Simulation summary

## a-SiO2 terminated by OH at an areal density of 4.1 nm⁻², band of the antisymmetric deformation of CH3 bonded to C (2 modes per cell) at the reacting site after the step O-H* + SiMe3(OEt) → O-SiMe2(OEt)* + CH4, cell area 1.5 nm²
PBEsol results
remark: such values missed their lab check in r2SCAN+rVV10; one small patch, and a learned potential made the glass; the product may have lower forms
intensity-weighted ⟨ν̃_harm⟩: 1408 cm^-1

## NH3-induced Ti–N bond rupture in the oxidized titanium nitride surface model Ti(OH)3-NHTi(OH)3 under aqueous conditions, microsolvated by 3 extra waters, 1 mol/L etchant, metal binds the entering ligand first
PBE0-D3(BJ)/SMD//B3LYP-D4 results
remark: this method missed its lab check; no saddle was found, so a constrained structure stands in for it; includes the metal's uptake of water; the metal may hold too few waters; forms with a further bridge, which can be much lower, were left out
Gibbs free energy change ΔG on going from the separated reactants to the second TS (Ti–N scission) at 25 °C: -9.1 kJ mol⁻¹

## amorphous Al2O3 with 7.2 F/nm², ligand transfer F* + SiCl(CH3)3 → Cl* + SiF(CH3)3, which hands Cl to a top Al atom (originally bonded to 2 O and 2 F), 1.11 nm² surface cell
RPBE//r2SCAN+rVV10 results
remark: not checked against measurements; one patch of a glass that a learned potential made; the surface is metastable, as it has a lower form
lowest bound-state energy found, referenced to the separated reactants: -0.54 eV
ΔE_rxn from the most strongly bound state found to the separated products: 0.49 eV

## pristine Mo(110), band of the antisymmetric deformation of CH3 bonded to three Mo (mixed with the umbrella of CH3 bonded to three Mo; the lower in wavenumber of 2 such; one mode per cell) at the reacting site after the step NMe2* → NMe* + CH3* (earlier: NMe2 is adsorbed alone), cell area 1.1 nm²
r2SCAN+rVV10 results
remark: such values missed their lab check in r2SCAN+rVV10; the product may have lower forms
harmonic frequency: 1295 cm^-1
harmonic frequency with H replaced by D: 951 cm^-1

## Cl substituting for Mo at the coincidence interface of tetragonal MoSi2(110) with N-terminated WC-type TaN(0001), one solute atom per 0.71 nm², matched at 4:9 surface cells, rotated by 0.1°, TaN strained by 2.8% and 2.5%
RPBE results
remark: not checked against measurements; an idealized interface, with no sites tried inside the TaN
solute segregation energy to the energetically preferred site from a substitutional site in bulk MoSi2 (negative if bound): -4.29 eV

## bare (0001) facet of β-phase Si3N4, band of the umbrella of CH3 bonded to two Si (mixed with the rock of CH3 bonded to two Si; one mode per cell) at the reacting site after the step SiMe3(NMe2) → SiMe3* + NMe2*, cell area 1.5 nm²
rev-vdW-DF2 results
remark: such values missed their lab check in r2SCAN+rVV10; the product may have lower forms
harmonic frequency: 956 cm^-1

## gaseous InCl2(NC4H8), name: dichloro(pyrrolidino)indium
binary-encounter-Bethe (BEB) theory on G0W0 levels//ωB97X-D3(BJ) results
remark: not checked against measurements
energy of the electron-impact ionisation cross-section maximum: 74 eV

## non-crystalline In-Ga oxide of metal composition In:Ga = 1:2, O atom (neighbours Ga at 1.83 Å (which has 5 O), Ga at 1.90 Å (5 O), In at 2.23 Å (6 O)), quenched structure 8, no defects, broadening of 1 eV, energy axis shifted so the ZnO peak matches experiment
r2SCAN with a full core hole results
remark: such values missed their lab check; a learned potential made the glass
oxygen K-edge XAS onset (0.25 Mb cross-section threshold): 532.55 eV
O K-edge XAS centroid (528–548 eV): 538.68 eV
O K-edge NEXAFS peak position (1st of 3): 534.3 eV
E_peak (O K-edge XAS, 2nd of 3 peaks): 536.6 eV
oxygen K-edge NEXAFS peak position (3rd peak out of 3): 539.3 eV

## Si0.5Ge0.5(100), with OH on each dimer's Si and H on its Ge, on alternate sides of the row, band of the Ge-H stretch of GeH bonded to three Si (one mode per cell) at the reacting site after the step O-H* + HfCl4 → O-HfCl3* + HCl, 1.2 nm² cell
PBEsol results
remark: one random arrangement of the alloy; the product may have lower forms
harmonic frequency: 2030 cm^-1

## single Au atom adsorbed on monolayer 1T-HfSe2
transition-state theory on rev-vdW-DF2 with r2SCAN+rVV10's prefactor results
remark: the same calculation in r2SCAN+rVV10 missed its lab check on barriers
per-path rate constant for hopping in the lowest-barrier direction at 25 °C: 5.7e+09 s⁻¹
per-path rate constant for hopping in the lowest-barrier direction at 100 °C: 1.9e+10 s⁻¹
per-path rate constant for hopping in the lowest-barrier direction at 250 °C: 7.5e+10 s⁻¹

## elementary step Ir(acac)* → Ir(CH3C(O)CHC(CH2)O)* + H* on the Ir(100) surface, acac: acetylacetonate
optB88-vdW//rev-vdW-DF2 results
remark: this method puts whole depositions too far uphill
ΔE_rxn (species adsorbed separately): -0.48 eV

## GaP (space group F-43m) doped with 3.9×10²⁰ cm⁻³ Si occupying 1.56% of the Ga sublattice, neutral dopants in a periodic supercell, undoped r2SCAN lattice parameters
r2SCAN results
remark: not checked against measurements
spin–orbit coupling (SOC) contribution to the Fermi level position above the conduction band bottom for rigid-band filling of the pure host to the same electron density: 0.000 eV